DFT results

monolayer of MoS2, then modified (S replaced by 2 O: 5.7 per nm²), recoil ejection of SO2 from the surface, 1.678 eV recoil of SO₂ as a whole along the outward surface normal, 2 S-O bonds to the surface, S 0.71 Å below the highest atom, 1.40 nm² cell, 0 K, single trajectory, departing fragment = kicked atoms plus any ligands still attached, minus any atoms that broke away
functional: r²SCAN molecular dynamics
remark: may be off, as the trajectory didn't conserve energy well
rise of the departing fragment (at 35.04 fs): 0.52 Å
rise of the departing fragment (at 248.04 fs): 1.01 Å
rise of the departing fragment (at 305.03 fs): 1.51 Å
rise of the departing fragment (at 368.03 fs): 2.01 Å
rise of the departing fragment (at 437.03 fs): 2.52 Å
rise of the departing fragment (at 512.03 fs): 3.01 Å

α-quartz SiO₂(0001) originally carrying 9.7 geminal silanols per square nanometre, with Cl in place of OH at 6.3 per square nanometre, recoil ejection of SiCl2 from the surface, 27.9 eV recoil of SiCl₂ as a whole along the outward surface normal, 2 Si-O bonds to the surface, Si 3.86 Å below the highest atom, 1.44 nm² cell, 0 K, single trajectory, departing fragment = kicked atoms plus any ligands still attached, minus any atoms that broke away
functional: r²SCAN molecular dynamics
rise of the departing fragment (at 66.77 fs): 3.51 Å
rise of the departing fragment (at 80.27 fs): 4.01 Å